BaSmCuSe3 (space group Cmcm)
functional: PBE
formation energy from the elements: -1.59 eV atom⁻¹